Simulation summary

Compound; Symmetry; Method; Remark; Energy relative to the P4/mmm order [meV/atom]
Nb₂CN; Imma, orthorhombic; GGA-PBEsol; doubtful: it includes the strain energy of another functional's geometry; -16.24
ordered LiBr₀.₅Cl₀.₅; R-3m, rhombohedral; PET-MAD-S 1.6+D3(BJ) (machine-learned potential); -; -6.941
Mg4SSeTe2; Imm2; GGA-PBEsol; doubtful: it includes the strain energy of another functional's geometry; -21.33
ordered Sc₀.₅Al₀.₅N; R-3m, rhombohedral; GGA-PBE; doubtful: it includes the strain energy of another functional's geometry; -102.5